First-principles data

monoclinic HfO2 in P21/c, no. 14, Sr–Ta complex (Sr_{Hf}–Ta_{Hf}), charge 0, spin 1/2, about C1 symmetry, nucleus: O with 2 Hf at 2.03 to 2.09 Å, 1 O at 2.08 Å and 1 Sr at 2.37 Å, with the most spin
functional: HSE06
a_iso(¹⁷O): -54.7 MHz
electron–nuclear dipolar coupling constant T for ¹⁷O (A∥ = A_iso + 2T): -89.4 MHz
¹⁷O CQ: -8.91 MHz
electric field gradient asymmetry parameter: 0.30
∫(ρ↑ − ρ↓) dV over the atom's Voronoi cell: 0.547 electrons
site-projected net spin of s character (PAW sphere): 0.010 electrons

a rearranged form of bare C54-TiSi2(001), after adsorbing 11.5 F per nm², 1.57 nm² cell
functional: r2SCAN+rVV10
remark: a rebuilt layer, which a real surface needn't reach
back-bond scission count per cell: 40

amorphous mixed oxide of indium, gallium and zinc in the atomic proportions 2:3:1, O atom (bonded to 2 In and 1 Ga; 2.57 Å from the defect) at an O vacancy with one H 5.5 Å away (charge +1; as H on metal; the missing O was bonded to 1 In and 2 Ga; the metals nearest to the vacant site are Ga at 1.8 Å, Ga at 2.1 Å, In at 2.3 Å, Ga at 2.8 Å and Ga at 3.3 Å)
functional: HSE06 on r2SCAN geometries
remark: such values missed their lab check; a learned potential made the glass
¹⁷O C_Q: 4.32 MHz

sapphire (Al2O3), Ge–Hf complex (Ge_{Al}–Hf_{Al}), charge -1, spin 1/2, about C3 symmetry, nucleus: Hf with 6 O at 2.00 to 2.17 Å, part of the defect, 2.7 Å from the atom with the most spin
functional: PBEsol on HSE06 geometries
∫(ρ↑ − ρ↓) dV over the atom's Voronoi cell: 0.147 electrons

alpha-quartz SiO2 in P3221, no. 154, Hf–Mg complex (Hf_{Si}–Mg_{Si}), charge -1, spin 1/2, about C1 symmetry, nucleus: Mg with 4 O at 1.83 to 2.03 Å, part of the defect, 2.03 Å from the atom with the most spin
functional: PBEsol on HSE06 geometries
remark: HSE06, which gave the structure, may spread the hole too far
magnesium-25 quadrupole coupling constant eQV_zz/h: -20.4 MHz
∫(ρ↑ − ρ↓) dV over the atom's Voronoi cell: -0.005 electrons

cubic OsAl in Pm-3m, no. 221, Zn dissolved, rich limits set by the pure elements or spontaneous vacancies, ignoring other compounds
functional: r2SCAN
remark: this method missed its lab check; this route is in doubt
Q (V_Os mechanism, equilibrium, Os-rich, from the most stable site): 4.26 eV
activation energy for Al-vacancy-mediated diffusion at equilibrium under Os-rich conditions, referenced to the most stable site: 6.66 eV
activation energy for Os-vacancy-mediated diffusion at equilibrium under Al-rich conditions, referenced to the most stable site: 3.37 eV
Q (V_Al mechanism, equilibrium, Al-rich, from the most stable site): 9.32 eV

ordered Hf0.5Zr0.5O2 in Pc, no. 7, C–C complex (C_{O}–C_{O}), polar orthorhombic phase, Hf and Zr in alternate (001) planes, charge -1, spin 1/2, on the O site with 2 Hf and 2 Zr at a mean 2.19 Å and the O site with 2 Hf and 2 Zr at a mean 2.19 Å, about C1 symmetry, nucleus: O with 2 Hf at 2.12 to 2.23 Å and 2 Zr at 2.17 to 2.24 Å, 2.85 Å from the atom with the most spin
functional: DD-PBE0 on HSE06 geometries
remark: this charge is never the stable one
a_iso(¹⁷O): -5.96 MHz
electron–nuclear dipolar coupling constant T for ¹⁷O (A∥ = A_iso + 2T): -1.57 MHz
¹⁷O CQ: -1.32 MHz
∫(ρ↑ − ρ↓) dV over the atom's Voronoi cell: 0.011 electrons

anatase TiO2 with 1 Ga for Ti and 1 P for Ti in 16 formula units, lowest arrangement found, stress-free
functional: HSE06 on r2SCAN+rVV10 geometries
remark: the same calculation in r2SCAN+rVV10 missed its lab check; the rutile cell can't hold a distortion that may lower it; these methods wrongly put other TiO2 phases below rutile
energy difference ΔE relative to the rutile structure: -82.2 meV per formula unit

ruthenium(0001) carrying a quarter monolayer of oxygen in hcp hollows, (2×2), band of the antisymmetric deformation of CH3 bonded to N (mixed with the umbrella of CH3 bonded to N; the highest in wavenumber of 3 such; one mode per cell) at the reacting site after the step SiMe3(NMe2) → SiMe3* + NMe2*, 1.0 nm² cell
functional: r2SCAN+rVV10
remark: the product may have lower forms
relative weight of the specified vibration in the band: 65 %

transition-state structure for B diffusing into ScSi(010) (Sc termination), axes c < a < b, 1.7 B atoms/nm², between its most stable site on the surface and that up to 2.15 Å deep
functional: rev-vdW-DF2
max. host atom displacement: 0.50 Å
energy penalty for host lattice deformation: 1.01 eV

diamond cubic Si in Fd-3m, Au on Si's site next to S on Si's site, in its lowest form at each charge
functional: HSE06
remark: a charge isn't stable at this strain
thermodynamic transition level 0/-1 above the valence band edge for -2% biaxial strain on (001), in the most stable defect orientation: 0.964 eV
thermodynamic transition level 0/-1 above the valence band edge for +2% biaxial strain on (001), in the most stable defect orientation: 0.916 eV

Ruddlesden-Popper Sr5Ti4O13 supercell (2 f.u.) in which Pb replaces 2 of the Sr atoms, lowest arrangement found, stress-free, space group P-1, the ideal Ruddlesden-Popper cell's axes a ≤ b, single domain at 0 K and fixed strain
functional: PBEsol
remark: the same calculation in r2SCAN+rVV10 missed its lab check
secant permittivity along a between ±1 MV/cm: 183
P_ind along a at 1 MV/cm: 16.14 μC/cm²
energy storage density (ESD) for a field of 1 MV/cm parallel to a: 5.50 J/cm³

amorphous mixed oxide of indium, gallium and zinc in the atomic proportions 2:1:3, O atom (neighbours Zn at 1.97 Å (which has 4 O), In at 2.10 Å (5 O), In at 2.13 Å (6 O), Zn at 2.19 Å (5 O)), defect-free, quenched sample 6, 1 eV broadening, energy scale calibrated to ZnO's measured peak
functional: r2SCAN with a full core hole
remark: such values missed their lab check; a learned potential made the glass
O K-edge onset energy (σ = 0.25 Mb): 532.01 eV
intensity-weighted mean energy of the O K-edge absorption (528–548 eV): 538.26 eV
energy position of peak 1 of 2 in the O K-edge X-ray absorption near-edge structure: 534.5 eV
O K-edge absorption peak energy (2nd of 2 peaks): 545.2 eV

NbSi2 in P6222, Ni migration by the vacancy mechanism, on Nb's site, paired with a vacancy of Nb, rich limits set by the pure elements or spontaneous vacancies, ignoring other compounds
functional: RPBE on r2SCAN geometries
remark: the same calculation in r2SCAN missed its lab check; an upper bound; diffusion in real samples may be far faster
activation energy of diffusion with equilibrium vacancies, Nb-rich: 7.77 eV
activation energy of diffusion with equilibrium vacancies, Si-rich: 6.19 eV

gas-phase ligand exchange Rh(acac)(cod) + Al(CH3)2Cl → Rh(cod)Cl + Al(acac)(CH3)2, acac: acetylacetonate, cod: 1,5-cyclooctadiene
functional: transition-state theory with Eckart tunneling on r2SCAN-D4//ωB97X-D3(BJ)
remark: not checked against measurements; overstated, as the saddle lies below the reactants
log10 rate constant (cm3 molecule-1 s-1, 100 °C, high-P limit): -12.0
log10 rate constant (cm3 molecule-1 s-1, 200 °C, high-P limit): -13.0
log10 rate constant (cm3 molecule-1 s-1, 300 °C, high-P limit): -13.5
log10 rate constant (cm3 molecule-1 s-1, 400 °C, high-P limit): -13.9

missing O atom with Cl added, near the boundary of amorphous HfO2 on amorphous InGaZnO4, 5.7 Å into the amorphous HfO2 from interface 1
functional: HISS
remark: one site in one model; a lower structure may be missing; includes a wider rearrangement of the stack; not checked against measurements
binding energy Eb referenced to an isolated Cl atom, positive for a bound state, for the Fermi level at the conduction band minimum of amorphous InGaZnO4: 2.57 eV

4H-SiC, Mg–N complex (Mg_{Si}–N_{C}), 4H polytype, charge 0, spin 1/2, on the hexagonal site of C and the quasi-cubic site of Si, about C1 symmetry, nucleus: N with 3 Si at 1.82 to 1.83 Å and 1 Mg at 2.07 Å, part of the defect, 3.48 Å from the atom with the most spin
functional: r2SCAN on HSE06 geometries
remark: in a test radical the isotropic part was over 25% off the all-electron value
a_iso(¹⁴N): 0.35 MHz
¹⁴N anisotropic hyperfine constant b (A∥ = a + 2b): 0.55 MHz

the reaction BH3* → BH2* + H* on Rh(111) precovered with 1.9 acac per nm², 1.57 nm² cell, acac: acetylacetonate
functional: harmonic transition-state theory on optB88-vdW//rev-vdW-DF2
remark: the same calculation in rev-vdW-DF2 missed its lab check on clean surfaces' barriers
log10 of the forward rate constant in s⁻¹ at 200 °C: 12.7
log10 of the forward rate constant in s⁻¹ at 300 °C: 12.9
log10 of the forward rate constant in s⁻¹ at 400 °C: 13.0
lg(k_rev/s⁻¹) at 300 °C, site-normalised, unit coverages: 11.7

polar orthorhombic (Pca21) ZrO2 with Al on 3.12% of the cation sites and V on 3.12% of the cation sites, stress-free, one quasi-random Zr30AlVO64 cell, uniform polarization reversal with oxygen crossing the cation planes, through Pbcm
functional: LDA
remark: not checked against measurements
activation barrier for ferroelectric switching: 119.1 meV per formula unit
energy difference between the reversed and initial states at fixed dopant positions: -1.9 meV per formula unit
c-axis spontaneous polarization, half the polarization change on switching: 73.0 μC/cm²

hexagonal TaSi2 in P6222, no. 180, Re substituting for Ta (Re_{Ta})
functional: optB86b-vdW on r2SCAN geometries
remark: not checked against measurements
dissolution energy of Re with elemental bulk Re and Ta as reference states: 0.84 eV

bixbyite Dy2O3, C substituting for O (C_{O}), with the pure elements as reservoirs
functional: HSE06
remark: an unsure finite-size correction; the guest's 4f shell is frozen; not checked against measurements
energy of formation for net charge +6 with the electron chemical potential at the VBM: -4.68 eV

isolated Al adatom on Cu(100) under 3% biaxial tensile strain
functional: transition-state theory on PBEsol with r2SCAN+rVV10's prefactor
remark: not checked against measurements; the prefactor is assumed, and may be tenfold off
per-path rate constant for adatom exchange with a surface atom at 25 °C: 370000 s⁻¹
per-path rate constant for adatom exchange with a surface atom at 100 °C: 1.1e+07 s⁻¹
per-path rate constant for adatom exchange with a surface atom at 250 °C: 4.9e+08 s⁻¹
per-path rate constant for adatom exchange with a surface atom at 400 °C: 4.1e+09 s⁻¹

sinoite (Si2N2O), vanadium substituting for Si, charge -1, spin 1, about C1 symmetry, nucleus: Si with 1 O at 1.63 Å and 3 N at 1.67 to 1.74 Å, 3.02 Å from the atom with the most spin
functional: r2SCAN on HSE06 geometries
remark: the isotropic part lacks core polarization
Si-29 contact hyperfine constant: -13.7 MHz
²⁹Si anisotropic hyperfine parameter b (with A∥ = a + 2b): -0.92 MHz

an intermediate of the gas-phase ligand exchange AlH(CH3CH(CH3)O)(CH3) + BH3 → AlH2(CH3CH(CH3)O) + BH2CH3, singlet, with both the old and the new bonds
functional: ωB97X-D3(BJ)
B–C separation for the bond created by the reaction: 1.70 Å
B-C Mayer bond order (bond formed by the reaction): 0.82

ferroelectric LiNbO3 in R3c, Sn on Li's site, with the pure elements as reservoirs
functional: HSE06
remark: not checked against measurements
midgap formation energy: 0.19 eV

clean (010) facet of β-Ga2O3, reaction GaCl3* + THF(g) → GaCl3(THF)* at a top Ga atom (originally bonded to 3 O), 1.37 nm² cell
functional: r2SCAN+rVV10
remark: not checked against measurements; a state may be metastable; the surface is metastable, as it has a lower form
energy of reaction for ligand uptake: -0.59 eV

hydroxylated m-ZrO2(001) with 7.5 bridging OH groups per nm², reaction O-H* + Ta(NtBu)(NEt2)3 → O-Ta(NtBu)(NEt2)2* + HNEt2 (first ligand exchange), 1.07 nm² cell
functional: ωB97M-V//r2SCAN+rVV10
remark: r2SCAN+rVV10 missed its lab check on barriers; a lower path may exist; the path ends above the lowest product, and the step's own rise may be far lower
overall energy barrier including desorption (largest rise from any state to a later one): 1.09 eV

amorphous Ga-Zn oxide (Ga:Zn = 2:1), O atom (neighbours Ga at 1.84 Å (which has 4 O), Ga at 1.91 Å (3 O), Zn at 1.98 Å (4 O); 2.77 Å from the defect) at an O vacancy holding one H (charge 0; as H on metal; the missing O was bonded to 2 Ga and 1 Zn; nearest metals Ga at 1.8 Å, Ga at 1.8 Å, Zn at 2.2 Å, Ga at 3.0 Å and Zn at 3.1 Å)
functional: r2SCAN
remark: a learned potential made the glass; this form is never the stable one in HSE06
spin-up minus spin-down s-electron count in the atomic PAW sphere: 0.008 electrons
l = 1 projected spin population in the atom's PAW augmentation sphere: 0.050 electrons

near-interface P_Si–H complex in HfO2/SiO2/Si0.75Ge0.25(001) with Si0.75Ge0.25 strained to Si, 2.1 Å into the Si0.75Ge0.25 from interface 1, the upper (001) face of Si0.75Ge0.25 against SiO2
functional: HSE06
remark: one site in one model; includes a wider rearrangement of the stack; not checked against measurements
detachment energy of hydrogen as a free atom, with the charge state staying at 0: 3.00 eV
E_bind(H) (relative to the isolated atom, εF at the VBM of Si0.75Ge0.25, positive if exothermic): 2.47 eV
energy cost of removing the bound H as a free atom with EF at mid-gap of Si0.75Ge0.25: 2.92 eV
Eb vs. free H atom (EF = Ec of Si0.75Ge0.25, > 0 if bound): 3.00 eV

Sb_Zn-doped MgZnO2 (Pmc2_1, 3.12% of Zn sites, 6.6×10^20 cm^-3), ordered alloy, periodic array of neutral dopants, at the undoped r2SCAN lattice, site symmetry m, no spin-orbit coupling
functional: LAK on r2SCAN geometries
remark: not checked against measurements; another form is close in energy, and other methods may prefer it
energy of the lowest split conduction-band-edge level in the doped crystal relative to the undoped edge: -1.688 eV
Bloch spectral weight of the lowest-lying level of the split CB edge: 17 %
ΔE of the second-lowest split CBM level (doped minus undoped): 0.227 eV
fraction of conduction-band-edge spectral weight in the second lowest of the split levels: 82 %

amorphous mixed oxide of indium, gallium and zinc in the atomic proportions 10:1:1, O atom (bonded to 3 In and 1 Ga; 3.13 Å from the defect) at interstitial H (charge -1; as H on metal; nearest metals In at 1.9 Å, In at 2.2 Å, Ga at 2.9 Å, Zn at 2.9 Å and In at 3.1 Å)
functional: r2SCAN
remark: not checked against measurements; a learned potential made the glass; usually not the lowest form at this charge; without the cell's charged background, about 0.2 eV higher per unit of positive charge; with the core hole its sign may differ
initial-state ΔBE(O 1s) vs. the O mean in the defect-free film: 0.21 eV
initial-state ΔBE(O 1s) vs. the same atom without the defect: 0.07 eV

monoclinic As2Se3 in C2/m, no. 12, K substituting for As (K_{As}), on the 4i site with 3 Se neighbours at a mean 2.47 Å
functional: HSE06
d_min(K–Se), q = 0: 3.07 Å
displacement of K from the lattice site in charge state 0: 0.59 Å
d_min(K–Se), q = -2: 3.10 Å
displacement of K from the lattice site in charge state -2: 0.78 Å